DFT results

the aqueous oxidation of the Si-Si bond of SiH(OSiH3)2-SiH3 (a cluster model of silicon's native oxide) by ClO⁻, 3 further explicit waters, etchant at 1 mol/L, multistep oxidation by PBE0-D3(BJ)/SMD//B3LYP-D4 (remark: this method missed its lab check; the change with temperature is unreliable; only the oxidant's O transfer was searched, and its Cl transfer may be much faster) => base-10 logarithm of the per-bond Eyring rate in s⁻¹ at 80 °C and an etchant concentration of 1 mol L⁻¹ 5.2
aqueous OH⁻ attack on the Si-H bond of the silicon native oxide model cluster Si(OSiH₃)₂(SiH₃)-H in the presence of N(CH₃)₄⁺, 3 extra explicit H2O, [preassociated etchant] = 1 M, associative mechanism by r2SCAN-D4/SMD//B3LYP-D4 (remark: this method missed its lab check; the change with temperature is unreliable) => per-bond log10 TST rate (rate in s⁻¹) for 1 M preassociated etchant at T = 80 °C 6.7
Si-Si bond oxidation by H₂O₂ in water (silicon cluster model SiH₂(SiH₃)-SiH₃), no additional explicit waters, 1 M etchant, concerted oxidation by r2SCAN-D4/SMD//B3LYP-D4 (remark: this method missed its lab check; the change with temperature is unreliable; another saddle is lower in this method) => base-10 logarithm of the per-bond Eyring rate in s⁻¹ at 80 °C and an etchant concentration of 1 mol L⁻¹ -11.2
aqueous cleavage of the Ga-O bond of Ga(OH)2(H2O)-OZn(OH)(H2O)2 (a cluster model of an oxide of In, Ga, Zn or Sn, such as IGZO or ITO) by water, hydrolysis in pure H₂O, 3 explicit waters in addition to the reactants by PBE0-D3(BJ)/SMD//B3LYP-D4 (remark: this method missed its lab check; the change with temperature is unreliable; the metal has fewer neighbors than in many solids, so may react far more easily than its film; the metal may hold too few waters; ωB97M-V's barriers on metals are below measured ones; forms with a further bridge, which can be much lower, were left out) => base-10 logarithm of the per-bond Eyring rate (s⁻¹) in neat water at 80 °C 5.9, base-10 logarithm of the per-bond Eyring rate (s⁻¹) in neat water at 160 °C 6.0
oxidation of the Si–Ge bond in SiH(GeH₃)₂-GeH₃ (a cluster model of SiGe) by aqueous H₂O₂ in the presence of F⁻, 1 mol dm⁻³ preassociated etchant, 3 further water molecules treated explicitly, oxidation in more than one elementary step by ωB97M-V/C-PCM//B3LYP-D4 (remark: this method missed its lab check; the change with temperature is unreliable; ωB97M-V's barriers for Ge and SiGe are far above those from measured etch rates) => per-bond log10 TST rate (rate in s⁻¹) for 1 M preassociated etchant at T = 80 °C -2.9
aqueous Si–Ge hydrolysis (cluster: SiH(GeH₃)(OH)-GeH₃, model for: SiGe, reagent: H2O, assisting species: H₃PO₄), 1 M etchant, +3 explicit H2O, direct reaction, no adduct formed by ωB97M-V/C-PCM//B3LYP-D4 (remark: this method missed its lab check; the change with temperature is unreliable; ωB97M-V's barriers for Ge and SiGe are far above those from measured etch rates) => base-10 logarithm of the per-bond Eyring rate in s⁻¹ at 80 °C and an etchant concentration of 1 mol L⁻¹ -3.9, base-10 logarithm of the per-bond Eyring rate in s⁻¹ at 160 °C and an etchant concentration of 1 mol L⁻¹ -2.8
wet-chemical oxidation by H₂SO₅ of the Si-C bond of SiF₃-CH₂SiH₃, a molecular cluster representing SiC or SiCO, in water, 1 mol dm⁻³ preassociated etchant, 3 further water molecules treated explicitly, oxidation in more than one elementary step by LC-ωPBE-D3(BJ)/SMD//B3LYP-D4 (remark: this method missed its lab check; the change with temperature is unreliable; B3LYP-D4 and ωB97M-V disagree, so the saddle may be misplaced) => per-bond log10 TST rate (rate in s⁻¹) for 1 M preassociated etchant at T = 80 °C -13.5, per-bond log10 TST rate (rate in s⁻¹) for 1 M preassociated etchant at T = 130 °C -11.5
aqueous Ge(SiH₃)(OH)₂-SiH₃ + HF reaction (Ge–Si cleavage, SiGe cluster model), 1 M etchant, +2 explicit H2O, direct reaction, no adduct formed by PBE0-D3(BJ)/SMD//B3LYP-D4 (remark: this method missed its lab check; the change with temperature is unreliable; ωB97M-V's barriers for Ge and SiGe are far above those from measured etch rates) => base-10 logarithm of the per-bond Eyring rate in s⁻¹ at 80 °C and an etchant concentration of 1 mol L⁻¹ -11.8
the aqueous cleavage of the Sc-N bond of ScCl2(H2O)-NHSc(OH)2(H2O) (a cluster model of ScN) by acid hydrolysis with H3O⁺, 3 further explicit waters, etchant at 1 mol/L, hydrolysis by ωB97M-V/C-PCM//B3LYP-D4 (remark: this method missed its lab check; the change with temperature is unreliable; the metal has fewer neighbors than in many solids, so may react far more easily than its film; the metal may hold too few waters; ωB97M-V's barriers on metals are below measured ones; forms with a further bridge, which can be much lower, were left out) => base-10 logarithm of the per-bond Eyring rate in s⁻¹ at 80 °C and an etchant concentration of 1 mol L⁻¹ 1.9, base-10 logarithm of the per-bond Eyring rate in s⁻¹ at 160 °C and an etchant concentration of 1 mol L⁻¹ 3.7
the aqueous oxidation of the Si-Sb bond of SiH2(OH)-SbH2 (a cluster model of antimony-doped silicon) by peracetic acid, 3 further explicit waters, etchant at 1 mol/L, multistep oxidation by PBE0-D3(BJ)/SMD//B3LYP-D4 (remark: this method missed its lab check) => base-10 logarithm of the per-bond Eyring rate in s⁻¹ at 25 °C and an etchant concentration of 1 mol L⁻¹ -0.2
aqueous cleavage of the Si-C bond of Si(OH)-CH2 at a corner of the cage Si4(CH2)6, whose other corners bear H (a cluster model of SiC) by water, dissociative pathway, +3 explicit H2O, plain water by r2SCAN-D4/SMD//B3LYP-D4 (remark: this method missed its lab check; the change with temperature is unreliable) => base-10 logarithm of the per-bond Eyring rate (s⁻¹) in neat water at 80 °C -15.6, base-10 logarithm of the per-bond Eyring rate (s⁻¹) in neat water at 160 °C -12.0
aqueous cleavage of the Si-N bond of the silicon oxynitride cluster model Si(OSiH₃)(NH₂)₂-NHSiH₃ by F⁻ with NH₄⁺, 3 extra explicit H2O, [preassociated etchant] = 1 M, associative mechanism by PBE0-D3(BJ)/SMD//B3LYP-D4 (remark: this method missed its lab check; the change with temperature is unreliable; probably overstates the barrier, as another protonated group would leave first; ωB97M-V's Si-N barriers are far below those from measured etch rates) => per-bond log10 TST rate (rate in s⁻¹) for 1 M preassociated etchant at T = 80 °C 4.5
the aqueous cleavage of the Ge-N bond of GeF3-NH2 (a cluster model of the oxidised surface of a nitride of Ge) by HF with H3O⁺, 3 further explicit waters, etchant at 1 mol/L, its parts already together, associative path by PBE0-D3(BJ)/SMD//B3LYP-D4 (remark: this method missed its lab check; the change with temperature is unreliable) => per-bond log10 TST rate (rate in s⁻¹) for 1 M preassociated etchant at T = 80 °C -1.6
aqueous cleavage of the Si-O bond of Si(CH₂CH₂CF₃)(OH)₂-OSiH₃ (a cluster model of a low-k film or a silane's monolayer) by HF, 3 additional explicit water molecules, 1 M etchant, associative mechanism by r2SCAN-D4/SMD//B3LYP-D4 (remark: this method missed its lab check; the change with temperature is unreliable) => base-10 logarithm of the per-bond Eyring rate in s⁻¹ at 80 °C and an etchant concentration of 1 mol L⁻¹ 2.8
aqueous cleavage of the Ti-N bond of Ti(NH2)3-NHTi(NH2)3 (a cluster model of a nitrogen-rich nitride of Ti) by acid hydrolysis with H3O⁺, 1 M etchant, +3 explicit H2O, hydrolytic cleavage by ωB97M-V/C-PCM//B3LYP-D4 (remark: this method missed its lab check; the change with temperature is unreliable; the metal has fewer neighbors than in many solids, so may react far more easily than its film; the metal may hold too few waters; ωB97M-V's barriers on metals are below measured ones; forms with a further bridge, which can be much lower, were left out) => base-10 logarithm of the per-bond Eyring rate in s⁻¹ at 80 °C and an etchant concentration of 1 mol L⁻¹ 5.5, base-10 logarithm of the per-bond Eyring rate in s⁻¹ at 160 °C and an etchant concentration of 1 mol L⁻¹ 6.8
wet-etch step in which aqueous F⁻ together with NH₄⁺ breaks the Si-N bond of Si(CH₃)(OH)₂-NHSiH₃ (cluster model for SiCN), 3 extra explicit H2O, [preassociated etchant] = 1 M, associative mechanism by r2SCAN-D4/SMD//B3LYP-D4 (remark: this method missed its lab check; the change with temperature is unreliable; ωB97M-V's Si-N barriers are far below those from measured etch rates) => per-bond log10 TST rate (rate in s⁻¹) for 1 M preassociated etchant at T = 80 °C 3.0